Computed values

Formula & System & Theory & Remark & Result \\
\hline
CH$_{3}$NCH$_{2}$(ads) → CH$_{3}$NCH(ads) + H(ads) on the Co(0001) surface & - & harmonic transition-state theory on r²SCAN+rVV10//rev-vdW-DF2 & the same calculation in rev-vdW-DF2 missed its lab check on barriers & log10 k$_{fwd}$ (s⁻¹) at 200 °C 11.4; log10 k$_{fwd}$ (s⁻¹) at 300 °C 11.7; log10 k$_{fwd}$ (s⁻¹) at 400 °C 12.0; log₁₀(k_−1/s⁻¹), reverse step, per site with θ = 1 for each reacting adsorbate, T = 300 °C 8.1; log10 of the reaction probability per incident gas molecule at 300 °C 0.0 \\
Si(110), with one H on each top Si atom & etch step (*Si)(*SiH)SiF2 + HF(g) → (*Si)SiF3 + *SiH2 (HF breaking the Si-Si chain bond; once the site has reacted with 1 HF), 1.25 nm² cell & RPBE//r²SCAN+rVV10 & r2SCAN+rVV10 missed its lab check on barriers & intrinsic activation barrier (referenced to the adsorbed reactants) 1.41 eV; transition-state energy relative to the separated reactants 1.31 eV; reverse activation barrier 1.43 eV \\
Al(Me-amd)I2 adsorbed on Al-terminated θ-CuAl2(001) & Me-amd: N,N'-dimethylacetamidinate & detailed balance with unit sticking on optB88-vdW//rev-vdW-DF2 & the same calculation in rev-vdW-DF2 missed its lab check on binding energies & log10 k$_{des}$ (s⁻¹) at 200 °C -0.6; log10 k$_{des}$ (s⁻¹) at 300 °C 3.3; log10 k$_{des}$ (s⁻¹) at 400 °C 6.0 \\
a single Co adatom at a B step (with a triangular microfacet) of Pt(111) & - & transition-state theory on RPBE with PBEsol's prefactor & the same calculation in r2SCAN+rVV10 missed its lab check on barriers & terrace diffusion hop rate per path at 25 °C 1e+09 s⁻¹; terrace diffusion hop rate per path at 100 °C 5.2e+09 s⁻¹; terrace diffusion hop rate per path at 250 °C 3.3e+10 s⁻¹; terrace diffusion hop rate per path at 400 °C 9.1e+10 s⁻¹ \\
zinc-blende GeSi & O dopant on a Ge site ($\mathrm{O_{Ge}}$) & r²SCAN with HSE06 band edges & a less sure level & ZPL energy for hole capture by the -1 charge state 0.61 eV; lattice relaxation energy for hole capture by the -1 charge state 0.09 eV; average phonon energy ⟨ħω⟩ for hole trapping at a defect of charge -1 29 meV; HR factor S, lower limit (h⁺ capture, charge state -1) 3.2; classical barrier height E$_{b}$ for nonradiative h⁺ capture at q = -1 0.73 eV; emission FWHM at 300 K for hole capture in charge state -1 0.17 eV \\
vacancy-compensated antipolar Pbca-ZrO$_{2}$ (6.25 cation% Ga, 6.25 cation% Sc, 3.12% of O sites vacant) & zero stress, one Zr$_{28}$Ga$_{2}$Sc$_{2}$O$_{62}$ special quasirandom structure (SQS) & r2SCAN & not checked against measurements; the polar phase is strongly distorted & relative energy with respect to the ferroelectric Pca2_1 phase 4.9 meV per formula unit \\
baddeleyite-type HfO$_{2}$ & Ir dopant on a Hf site ($\mathrm{Ir_{Hf}}$), overall spin moment 1 μB when the defect charge is -2, 0 μB when it is -3 & HISS & one charge is never the lowest (negative U); such values missed their lab check & Franck–Condon shift d$_{FC}$ in charge state -2, from the geometry of charge state -3 1.02 eV; Huang–Rhys factor in charge state -2, starting from the geometry of charge state -3 36; ħω_eff, charge state q = -2, along the -2/-3 configuration coordinate 22 meV; Franck–Condon shift d$_{FC}$ in charge state -3, from the geometry of charge state -2 1.18 eV; Huang–Rhys factor in charge state -3, starting from the geometry of charge state -2 37; ħω_eff, charge state q = -3, along the -2/-3 configuration coordinate 27 meV \\
SiH$_{3}$OCH(CH$_{2}$N(CH$_{3}$)$_{2}$)(CH$_{3}$) adsorbed on Si-terminated NiSi$_{2}$(111) & - & detailed balance with unit sticking on r²SCAN+rVV10//rev-vdW-DF2 & the same calculation in rev-vdW-DF2 missed its lab check on binding energies; some starts fell apart, so it may be short-lived & log10 k$_{des}$ (s⁻¹) at 200 °C 8.4; log10 k$_{des}$ (s⁻¹) at 300 °C 10.0; log10 k$_{des}$ (s⁻¹) at 400 °C 11.1 \\
the Σ9 (221)[1-10] symmetric tilt grain boundary in L12 Al3Sc & - & r2SCAN & - & d$_{min}$(Al-Al) 2.59 angstrom; nearest-neighbor Al-Sc distance (shortest) 2.83 angstrom; d$_{min}$(Sc-Sc) 3.93 angstrom \\
short-circuited Ru(0001)/Pca2_1-Hf$_{0.5}$Zr$_{0.5}$O$_{2}$(111)/Ru(0001) heterostructure & 6 cation planes thick, ordered alloy, at +1% biaxial strain, hcp Ru strained to fit the film, abrupt single-domain model, polarization counted from cubic fluorite, at the interface that the polarization points away from & r²SCAN+rVV10 & not checked against measurements & areal density of O(film)–Ru(electrode) contacts 10.8 per nm²; min. contact length (film O to electrode Ru) 1.98 angstrom; ⟨d⟩ of O(film)–Ru(electrode) contacts 2.17 angstrom; areal density of Zr(film)–Ru(electrode) contacts 17.3 per nm²; min. contact length (film Zr to electrode Ru) 2.94 angstrom; ⟨d⟩ of Zr(film)–Ru(electrode) contacts 3.43 angstrom \\
OSG (SiCOH) with one methyl group per three Si atoms (modeled as Si$_{30}$C$_{10}$O$_{55}$H$_{30}$) & reaction Si-CH3 + NH3 → Si-NH2 + CH4 of one molecule with one Si-CH3 bond, one site picked for a low-lying product, d(Si–C) = 1.83 Å, attacked Si bound to 3 O + 1 C, leaving C to 3 H + 1 Si, ∠Si–C–X = 109°, 112°, 113° & transition-state theory on r²SCAN+rVV10 & not checked against measurements; the glass is a bond-switching model; no tunnelling or back reaction & log₁₀ A (pre-exponential factor A in s⁻¹, with zero-point correction, 900 °C) 14.3 \\
a-SiO$_{2}$ slab with 4.1 surface OH per nm² & reaction O-H* + HfCl4 → O-HfCl3* + HCl at a full inhibitor layer of butyltrihydroxysilane (bound by Si(nBu)(OH)3 + H* → SiC4H11O2* + H2O; 2.8 per nm²), less one molecule per cell,, 1.45 nm² surface unit cell & optB88-vdW//r²SCAN+rVV10 & not checked against measurements; one patch of a glass that a learned potential made; the slab has a lower form; the top may be a constrained point on the way into the layer & transition-state energy relative to the separated reactants -1.10 eV; ΔE‡ (from the adsorbed state) 0.60 eV; change in transition-state energy due to the inhibitor (inhibited − uninhibited, most favorable site on each) -0.41 eV \\